When decohesion at a (111) layer of niobium atoms substituting for iridium in Ir in Fm-3m (3.91 Nb per nm² or 1 per 4 primitive cells of the plane, neutral cell, cut between atomic planes 2.22 Å apart) is calculated with r2SCAN (remark: this method missed its lab check), the change in the relaxed work of separation per Nb atom (its segregation energy from the crystal to the new surface, negative if it embrittles) is 0.23 eV and the relative change in the relaxed work of separation (from the pure crystal's) is 2.9 %.